Calculated properties

Calculations on tetragonal MnAl2Te4 [#82] with r2SCAN+rVV10 yield a gap slope with pressure of -52.1 meV/GPa, a theoretical gap slope with log volume of 1.72 eV, a theoretical least direct gap slope with log volume of 2.93 eV, a log moment slope with log volume of 0.06 and a hydrostatic bulk modulus of 33.0 GPa.
Calculations on tetragonal SrSn3Te4 [#123] with r2SCAN+rVV10 yield a gap slope with pressure of -61.9 meV/GPa, a theoretical gap slope with log volume of 2.69 eV, a theoretical least direct gap slope with log volume of 2.69 eV and a hydrostatic bulk modulus of 43.4 GPa.